First-principles data

With r²SCAN, we obtain for a Si vacancy near the interface of pseudomorphic Si0.75Ge0.25 on Si(001) (3.4 Å into the Si0.75Ge0.25 from interface 1, at a site bonded to 4 Si) (remark: one site in one model; a nearby site is lower; a lower state of another sort isn't counted; the same calculation in HSE06 missed its lab check) an ε(0/-2) − E_VBM, Si0.75Ge0.25 of 0.17 eV.
With r²SCAN, we obtain for N_O in amorphous In-Ga oxide (In:Ga = 1:1) (at an O site originally bonded to Ga at 1.88 Å, Ga at 1.93 Å, In at 2.17 Å) (remark: a learned potential made the glass; not checked against measurements, and a related check on crystals missed; a single hole may be bound too weakly; one site in one model) a trap depth E_c − E_t (0/+) of 0.43 eV, a trap depth E_c − E_t (-/0) of 0.59 eV, a trap level E_t − E_v (0/+) of 1.37 eV and a trap level E_t − E_v (-/0) of 1.21 eV.
Calculations on the Zn + Ge system (two neutral atoms in free space) (lowest electronic state found, classical scattering by the repulsive part of the potential, Ge striking Zn at rest, by laboratory energy) with scalar-relativistic r2SCAN (remark: not checked against measurements) yield a nuclear stopping cross-section S_n(E) at E = 211 eV of 383 eV Å², a nuclear stopping cross-section S_n(E) at E = 633 eV of 734 eV Å², a nuclear stopping cross-section S_n(E) at E = 2111 eV of 1340 eV Å² and a nuclear stopping cross-section S_n(E) at E = 6333 eV of 2040 eV Å².
Calculations on Ir_4 cluster on the clean m-HfO2(-111) surface (lowest form found, unreacted with the surface) with rev-vdW-DF2 (remark: the same calculation in r2SCAN+rVV10 missed its lab check) yield a formation energy per atom with respect to bulk metal of 2.59 eV and a cluster binding energy per atom with respect to atoms in vacuum (> 0 if bound) of 5.12 eV.
With harmonic transition-state theory on rev-vdW-DF2, we obtain for Al(CH3)Cl2* dissociation to AlCl2* + CH3* on Al3Ta(110)-Al (remark: this method missed its lab check on barriers; the saddle has no imaginary mode on a rigid slab) a decadic logarithm of the forward rate coefficient in s⁻¹ at 200 °C of 3.8, a decadic logarithm of the forward rate coefficient in s⁻¹ at 300 °C of 5.3, a decadic logarithm of the forward rate coefficient in s⁻¹ at 400 °C of 6.4, a log10(k_rev/s⁻¹) at 300 °C, per site at unit coverages of 10.1 and a log10 of the probability of reaction per surface impingement from the gas at 300 °C of 0.0.
With TASK on r2SCAN geometries, we obtain for Al-doped 3C-SiC (F-43m) with 3.7% of the Si sites substituted (1.8×10²¹ cm⁻³) (periodic array of neutral dopants, at the undoped r2SCAN lattice, no spin-orbit coupling) (remark: not checked against measurements) an ε_v − ε_F for the undoped host with a jellium background at matched hole concentration of 0.187 eV.
With r2SCAN+rVV10, we obtain for a neutral Sb atom on Si's site in chlorine-covered silicon (110) surface (1.25 nm² cell) (remark: this method missed its lab check; includes the strain of a crowded layer) a surface segregation energy referenced to layer 6, negative if favored of -0.02 eV, an E_seg(6→2), negative = favourable of 0.08 eV, an E(layer 3) − E(layer 6) of 0.01 eV, an energy change on moving the atom from the sixth to the fourth layer of -0.04 eV and a segregation energy from the sixth atomic layer to the top atomic layer, with that site's Cl gone to the gas as ½ Cl2 (negative if favourable) of 0.23 eV.
Calculations on an yttrium-for-tin substitution in tetragonal rutile tin dioxide (in its lowest form at each charge) with DD-r2SCAN (remark: not checked against measurements) yield a lowest principal value of the defect elastic dipole, q = -1, Fermi energy at the valence-band maximum (expansion positive) of 10.2 eV, a second-largest principal value of the elastic dipole tensor P_ij at q = -1 with the Fermi level at the valence band edge (positive sign for expansion) of 17.6 eV and a P_1 in the -1 charge state for E_F = E_v (elastic dipole principal values ordered P_1 ≥ P_2 ≥ P_3, positive for dilatation of the crystal) of 17.8 eV.
Calculations on ZrO2 (Pca2₁) doped with Si at 6.25% of the cation sublattice (clamped to the polar phase's (001) plane at -3% biaxial strain, in its own lowest orientation, one quasi-random Zr30Si2O64 cell) with r2SCAN+rVV10 (remark: not checked against measurements) yield a calculated E_gap (counting any defect levels) of 4.2 eV.
With HSE06, we obtain for wurtzite GaN with Sc on 41.7% of the cation sites, with the dopants confined to every second basal plane (stress-free, Ga28Sc20N48 cell, single domain) (remark: not checked against measurements) a C11 of 282 GPa, a C12 of 126 GPa, a C13 of 119 GPa, a C33 of 237 GPa and a C44 of 66 GPa.
With PBE0-D3(BJ)//ωB97X-D3(BJ), we obtain for the gas-phase dissociative ionization e⁻ + Ga(C5Me5)Me → Ga(C5Me5) + CH3⁺ + 2 e⁻ (remark: not checked against measurements) an E_th (thermochemical, 0 K) of 10.41 eV.
With r²SCAN, we obtain for interstitial Cu at the antiphase boundary on (110) in SiC (space group F-43m) (after sliding sideways from the ideal structure, charge +1) (remark: not checked against measurements; the reference site may not be converged) a segregation energy at the lowest-energy site in the fault (negative = bound) of 0.068 eV and a segregation energy at the lowest-energy site near the fault (negative = bound) of -0.030 eV.
Calculations on an In atom (neighbours O at 2.07, 2.08, 2.09, 2.26 and 2.49 Å; nearest metal Ga at 3.21 Å; 2.81 Å from the defect) at interstitial H (charge +1; as a hydroxyl; nearest metals In at 2.7 Å, In at 2.8 Å, Zn at 2.9 Å, In at 3.2 Å and In at 3.6 Å) in a-InGaZnO4 (low density, 4.75 g/cc) with HSE06 on r2SCAN geometries (remark: such values missed their lab check, which had only other elements; a learned potential made the glass; includes a lasting rearrangement of the glass) yield a ¹¹⁵In quadrupolar coupling constant C_Q of 320 MHz and an asymmetry parameter of the nuclear quadrupole interaction of 0.70.
Calculations on rutile TiO2 with 2 Al for Ti and 1 O vacancy in 8 formula units (lowest arrangement found, (110) film clamped to the lattice of MoO2, space group P1, the ideal rutile cell's axes a ≤ b, single domain at 0 K and fixed strain) with LDA (remark: the same calculation in r2SCAN+rVV10 missed its lab check; the cell is polar, so this may be a frozen ferroelectric's response; r2SCAN+rVV10 missed a lab check of how strain shifts anatase's soft mode; undoped rutile TiO2 comes out much too soft) yield an induced out-of-plane polarisation at a field of 1 MV/cm, in the softer sense of 6.11 μC/cm2 and an energy density ∫E dP on charging to 1 MV/cm in the softer of the two out-of-plane directions of 3.19 J/cm³.
Calculations on the gas-phase reaction Se(NEtMe)2 → Se(NHMe)(NEtMe) + C2H4 with r2SCAN-D4//PBE0-D3(BJ) (remark: not checked against measurements) yield a one-step enthalpy of the transition state relative to the reactants at 298 K of 241.9 kJ/mol.
With r2SCAN on r2SCAN+rVV10 geometries, we obtain for a vacuum-separated ZrO2 (110) slab containing 6 cation planes and constructed from the tetragonal structure (space group P42/nmc) (indexed on a 3.6 × 3.6 × 5.2 Å cell, with 1 × (O replaced by NH) on each face per 26 Å² cell) (remark: not checked against measurements; it may have no barrier to the lower form; sensitive to the arrangement of H; only metastable) a vacuum-level difference ΔE_vac between the two sides (absolute value) of 0.01 eV.
Calculations on the Co + In system (two neutral atoms in free space) (lowest electronic state found, head-on collision, by centre-of-mass energy) with scalar-relativistic CCSD(T) (remark: not checked against measurements) yield a minimum interatomic separation R_min in a collision at 100 eV of 1.098 Å and a minimum interatomic separation R_min in a collision at 300 eV of 0.848 Å.
Calculations on wurtzite GaP, 180° domain wall, (31-40) wall plane (an IDB* with a kink every 3½ cells, whose step moves those kinks) with r2SCAN+rVV10 yield a mean Ga bond length in the bulk-like region of a domain of 2.354 Å, an avg. Ga bond length, DW region of 2.349 Å and a mean bond length of Ga at the moving wall's transition state of 2.346 Å.
Calculations on an O atom (bonded to 3 In and 1 Ga; 3.04 Å from the defect) at an O vacancy (charge +2; the missing O was bonded to 1 In and 2 Ga; nearest metals Ga at 2.1 Å, In at 2.4 Å, Ga at 2.6 Å, In at 3.3 Å and In at 3.3 Å) in non-crystalline In-Ga oxide of metal composition In:Ga = 2:1 with HSE06 on r2SCAN geometries (remark: such values missed their lab check; a learned potential made the glass; the sign means little, as η is near 1) yield a ¹⁷O quadrupolar coupling constant C_Q of -2.39 MHz.
With B2GP-PLYP-D3(BJ)//ωB97X-D3(BJ), we obtain for the gas-phase ion-pair formation e⁻ + GaMe2(dmp) → GaMe2⁻ + dmp⁺ (rearranged) + e⁻ (dmp: 3-dimethylaminopropyl) (remark: not checked against measurements) an E_th (thermochemical, 0 K) of 7.86 eV.
Calculations on electron-impact dissociative attachment of TaCl3(NH2) gas forming TaCl2(NH2) and Cl⁻ with PBE0-D3(BJ)//ωB97X-D3(BJ) (remark: not checked against measurements; a ground state's spin is unsure) yield an E_th (thermochemical, 0 K) of 0.99 eV.
With optB88-vdW//rev-vdW-DF2, we obtain for CH2CCHCCH on the mixed aluminum/rhodium-terminated RhAl (110) surface (remark: the same calculation in rev-vdW-DF2 missed its lab check on binding energies) a harmonic ΔG_ads at 200 °C, 10 Pa of -1.55 eV, a harmonic ΔG_ads at 300 °C, 10 Pa of -1.23 eV and a harmonic ΔG_ads at 400 °C, 10 Pa of -0.91 eV.
With transition-state theory on ωB97M-V//PBE0-D3(BJ), we obtain for the gas-phase reaction Rh(iPr-amd)(C2H4)2 + NH3 → Rh(NH2)(C2H4)2 + HiPr-amd (iPr-amd: N,N'-diisopropylacetamidinato) (remark: not checked against measurements; the saddle lies below the separated products; the barrier from the reactants' complex may be much higher) a decadic logarithm of the rate per molecule (s⁻¹) at T = 200 °C with 100 Pa of the co-reactant of -3.7, a decadic logarithm of the rate per molecule (s⁻¹) at T = 300 °C with 100 Pa of the co-reactant of -1.3 and a decadic logarithm of the rate per molecule (s⁻¹) at T = 400 °C with 100 Pa of the co-reactant of 0.3.
Calculations on an isolated pair of neutral C and I atoms (lowest electronic state found, relative to the separate atoms) with scalar-relativistic r2SCAN (remark: not checked against measurements) yield an interaction energy at a separation of 0.5 Å of 693.6 eV, an interaction energy at a separation of 0.6 Å of 399.4 eV, an interaction energy at a separation of 0.7 Å of 241.3 eV, an interaction energy at a separation of 0.8 Å of 152.9 eV, an interaction energy at a separation of 0.9 Å of 99.72 eV and an interaction energy at a separation of 1 Å of 65.21 eV.
With ωB97M-V//ωB97X-D3(BJ), we obtain for the gas-phase ion-pair formation e⁻ + SbH2(NHMe) → SbH(NHMe)⁺ + H⁻ + e⁻ (remark: not checked against measurements) an E_th (thermochemical, 0 K) of 8.89 eV.
Calculations on a nitrogen–tin defect pair (N_{O}–Sn_{In}) in c-indium(III) oxide (charge 0, on the In site with 6 O at 2.18 Å, atom: N with 1 Sn at 2.07 Å and 3 In at 2.12 to 2.19 Å, part of the defect) with HSE06 ΔSCF on r2SCAN geometries (remark: such values missed their lab check) yield a N 1s BE shift referenced to the nitrogen-on-oxygen defect with charge -1 of 0.74 eV.
Calculations on the reaction MoO2Cl2 → MoOCl2* + O* at a full inhibitor layer of butylamine (bound by BuNH2 → C4H10N* + ½ H2; 5.9 per nm²), less one molecule per cell, on bare Mo(110) (1.54 nm² cell) with rev-vdW-DF2//r2SCAN+rVV10 (remark: not checked against measurements; the top may be a constrained point on the way into the layer) yield a ΔE_TS (vs. separated reactants) of -0.51 eV and an increase in TS energy caused by the inhibitor, relative to the uninhibited surface, each at its best site of 4.13 eV.
Calculations on the gas-phase dissociative electron attachment e⁻ + i-C3F7I → CF3CICF3⁻ + F (parent molecule: heptafluoro-2-iodopropane) with ωB97M-V//ωB97X-D3(BJ) (remark: not checked against measurements) yield an E_th (thermochemical, 0 K) of 1.58 eV.
Calculations on the reactant complex of the gas-phase abstraction Ir(EtCp)(chd) + CH3 → Ir(cyclo[CH2CHCHCHCHCH])(EtCp) + CH4 (doublet; chd: 1,3-cyclohexadiene) with ωB97X-D3(BJ) yield a C-H internuclear distance for the bond broken in going from reactants to products of 1.10 Å, a Mayer bond order (MBO) of the C–H bond cleaved during the reaction of 0.92, a r(C–H) for the bond made in the reaction of 2.96 Å and a Mayer bond order (MBO) of the C–H bond created during the reaction of 0.00.
Calculations on tetragonal Nb5Sb4 (space group I4/m) (r2SCAN structure) with PBEsol yield a resistivity–mean free path product for transport along a, constant-λ approximation of 27.3 ×10⁻¹⁶ Ω m², a ρλ along the c axis at constant λ of 19.8 ×10⁻¹⁶ Ω m² and a ρλ (constant λ, from direction-averaged σ) of 24.2 ×10⁻¹⁶ Ω m².
With DD-r2SCAN, we obtain for a boron–carbon defect pair (B_{Si}–C_{N}) in β-silicon nitride (in its lowest form at each charge) (remark: not checked against measurements) a trap level E_t − E_v (-/0) of 2.02 eV, a pressure coefficient of the (0/-1) charge transition level with respect to the valence band edge of 17 meV/GPa and a rate of change with pressure of E_C − E_T for the (0/-1) level of -3 meV/GPa.
Calculations on TaCl5 adsorbed on the fluorinated α-Al2O3(0001) surface with a bridging F density of 15.3 nm⁻² (coverage 0.73 per nm², intact) with rev-vdW-DF2//r2SCAN+rVV10 (remark: not checked against measurements) yield a ΔE_ads (negative means binding) of -0.30 eV.